DFT results

Crystal; Symmetry; Method; Result; experiment
cubic potassium magnesium neptunium oxide K2MgNpO6; Fm-3m, #225; r²SCAN; "Np local moment -0.06 Bohr magnetons; O local moment 0.17 Bohr magnetons"; -
SrCa3Ag8; R3m; r²SCAN; "ε_1 at 633 nm -12; imaginary part of the dielectric constant at a wavelength of 633 nm 4.3"; -
tetragonal Ca2PSb2Sc2; I4/mmm, #139; r2SCAN+rVV10; calculated band gap E_g 0.0 eV; -
monoclinic Sc-Pt-Ga compound Sc4Pt2Ga5; P2/m, #10; r²SCAN; "Fermi-level DOS projected onto Sc 3d orbitals (per eV per Sc atom) 0.68; Fermi-level DOS projected onto Pt 5d orbitals (per eV per Pt atom) 0.13; Fermi-level DOS projected onto Ga 4s orbitals (per eV per Ga atom) 0.034; Fermi-level DOS projected onto Ga 4p orbitals (per eV per Ga atom) 0.35"; -
Chinese blue (BaCuSi4O10); -; r2SCAN+U; "convex hull distance ΔE_hull 3 meV per atom; calculated density 3.47 g cm⁻³"; density = 3.57 g/cm³ (effenbergerite, measured specific gravity, natural mineral)
Mg2In8Sn; P4/mmm; r²SCAN; "C_abs/V of a small sphere in water (400–700 nm) 4.7 μm²/μm³; C_abs/V of a small sphere in water (700–1350 nm) 1.3 μm²/μm³"; -
tetragonal Mg-Pd-In compound Mg3Pd12In; P4/mmm, #123; r²SCAN; "unscreened Drude plasma energy 4.60 eV; minimum Drude plasma frequency over polarization directions 4.24 eV; −Re(ε)/Im(ε) at a wavelength of 633 nm 0.27; percentage of solar radiation absorbed by an opaque slab 33 %; daylight transmission at 10 nm thickness 24 %; bandwidth of hyperbolic dispersion 0.00 eV"; -
orthorhombic Cs2HNbO4; Cmc21, #36; r²SCAN; "conduction-band density-of-states effective mass 0.57 mₑ; conduction band effective density of states N_c at 300 K 1.1e+19 cm⁻³; energy offset of the second conduction band from the first 0.70 eV; valence-band hole effective mass 15 mₑ; density of states effective mass of holes 14 mₑ; valence band effective density of states N_v at 300 K 1.3e+21 cm⁻³"; -
Sc4CoAs; Pnma; r²SCAN; g(E_F) 0.45 per eV per atom; -
monoclinic copper scandium selenide Cu2ScSe3; C2/m, #12; r²SCAN; calculated band gap E_g 0.0 eV; -
monoclinic yttrium americium sulfide Y3AmS6; P21/m, #11; r2SCAN shifted to the HSE06 gap; "n_∞ 2.78; ion-clamped dielectric constant 7.73; index of refraction at 589 nm 2.28; Δn(λ → ∞) 0.343; optical birefringence at 589 nm 0.690; direct absorption onset at α = 1 μm⁻¹ 1.23 eV"; -
orthorhombic copper magnesium rhodium oxide CuMgRhO4; Imma, #74; r²SCAN; "minimum magnesium–oxygen bond distance d_min 1.98 Å; minimum copper–oxygen bond distance d_min 2.01 Å; minimum rhodium–oxygen bond distance d_min 2.03 Å"; -